{"compound": "Sr2CaAg intermetallic", "space_group": "P4mm", "method": "r2SCAN", "remark": "doubtful", "avg. Fermi velocity vF [10⁵ m/s]": 3.390}
{"compound": "ZrWS2Se2", "space_group": "P3m1", "system": "+1.6% (0001) biaxial strain, out-of-plane dimension fixed", "method": "LDA", "electronic density of states near the Fermi level (within about 0.2 eV) [states/eV per atom]": 0.313}
{"compound": "Mg2SnO4 (magnesium orthostannate)", "space_group": "Pbam", "system": "cell parameters taken from Cd2SnO4", "method": "LDA", "computed minimum direct band gap [eV]": 1.894}
{"compound": "Be3HgS3Se", "space_group": "R3m", "method": "r2SCAN", "a [Å]": 3.642, "c-axis length [Å]": 36.80, "crystallographic density Dx [g/cm³]": 4.747, "average distance from each atom to its closest neighbor [Å]": 2.147}